compound, symmetry, theory, remark, energy relative to the Pmmn order [meV/atom]
MoNbS₄, Pmma, DFT (r2SCAN), doubtful: it includes the strain energy of another functional's geometry, 0.630